DFT results

an intermediate of the gas-phase ligand exchange Ru(CH2CHCH2)2(cod) + BH3 → RuH(CH2CHCH2)(cod) + BH2CH2CHCH2, singlet, with both the old and the new bonds; cod: 1,5-cyclooctadiene
functional: ωB97X-D3(BJ)
B–C distance (bond formed in the reaction): 1.62 Å
B–C Mayer BO (bond made in the reaction): 0.99